Y2AuGa3 [P3m1] was studied in Meep, on r2SCAN, where its contrast of the mask's dense lines equals 92.6 % and its mask's difference in best focus between two pitches equals 12.6 nm.